r²SCAN predicts that Ba2AgBiO6 [C2/m, No. 12] has an electron density-of-states effective mass of 2.5 m₀, a N_C (300 K) of 9.9e+19 cm^-3, an energy offset of the second conduction band from the first of 2.61 eV, an effective mass of holes of 1.8 m₀, a m_h* (DOS) of 2.5 m₀ and an effective valence band density of states (300 K) of 9.9e+19 cm^-3.
r²SCAN gives Li6Sr3Nb2O11 [Pmma, No. 51] an electron density-of-states effective mass of 2.5 m₀, a N_C (300 K) of 1e+20 cm^-3, an energy offset of the second conduction band from the first of 0.04 eV, an effective mass of holes of 3.1 m₀, a m_h* (DOS) of 4.0 m₀ and an effective valence band density of states (300 K) of 2e+20 cm^-3.
r²SCAN gives KBa2Nb3O10 [P4/mmm] an electron density-of-states effective mass of 0.88 m₀, a N_C (300 K) of 2.1e+19 cm^-3, an energy offset of the second conduction band from the first of 0.47 eV, an effective mass of holes of 2.3 m₀, a m_h* (DOS) of 4.2 m₀ and an effective valence band density of states (300 K) of 2.2e+20 cm^-3.
r²SCAN+U gives pyroxmangite (MnSiO3) an electron density-of-states effective mass of 0.34 m₀, a N_C (300 K) of 4.9e+18 cm^-3, an energy separation to the next conduction band of the same spin of 0.58 eV, a separation between E_c↑ and E_c↓ of 0.03 eV, an effective mass of holes of 8.7 m₀ and a m_h* (DOS) of 5.4 m₀.